Pd₂AgZn (No. 123), neutral vacant Ag site (Va_Ag), 32-atom host supercell, chemical potentials taken from the elemental phases by DFT (r2SCAN) => formation energy E_f 1.42 eV
CoIrSi₄ (No. 123), neutral interstitial Co (Coᵢ), 24-atom host supercell, chemical potentials taken from the elemental phases by DFT (PBEsol) => formation energy E_f -0.41 eV
TiSnPt2Se8 (P3m1), neutral Sn-on-Pt antisite (site 1 of 2), 36-atom cell, from the pure elements by rVV10 => formation energy E_f 0.08 eV
Sc4Sb3Se (Pmm2), neutral Sc-on-Sb antisite (site 1 of 3), 32-atom cell, from the pure elements by MACE-MPA-0 (machine-learned potential) => formation energy E_f 3.34 eV
PaP₂ (protactinium diphosphide) (No. 129), neutral vacant Pa site (Va_Pa), 24-atom cell, P-rich growth conditions by rMS-RPBEl (remark: doubtful: it includes the strain energy of another functional's geometry) => formation energy E_f 2.37 eV
Rh₃PtAl₄ (No. 123), neutral vacant Pt site (Va_Pt), 32-atom host supercell, chemical potentials taken from the elemental phases by DFT (r2SCAN) => formation energy E_f 1.59 eV
CaCu₆Al₆ (No. 12), neutral vacant Al site (Va_Al) (site 2 of 3), 26-atom host supercell, chemical potentials taken from the elemental phases by PET-OMat-S (machine-learned potential) => formation energy E_f 1.63 eV
Ti₃Al (trititanium aluminide) (No. 139), neutral B at an interstitial site (Bᵢ), 36-atom cell, Ti-rich growth conditions by r2SCAN+rVV10 => formation energy E_f -0.16 eV
Cu2Al5 (R-3m), neutral Al-on-Cu antisite, 49-atom cell, Al-rich by DFT (r2SCAN) (remark: doubtful) => formation energy E_f 0.08 eV
Pb₆S₂Se₃Te (No. 2), neutral vacant S site (Va_S), 36-atom host supercell, chemical potentials taken from the elemental phases by r2SCAN+SOC (remark: doubtful: it includes the strain energy of another functional's geometry) => formation energy E_f 2.09 eV
CoNiCuSi (F-43m), neutral Si-on-Ni antisite, 32-atom cell, from the pure elements by DFT (r2SCAN) => formation energy E_f 1.58 eV
Sr₅Ga₂Sb (No. 69), neutral antisite Sb on the Ga sublattice (Sb_Ga), 32-atom host supercell, chemical potentials taken from the elemental phases by MACE-MPA-0 (machine-learned potential) => formation energy E_f -1.54 eV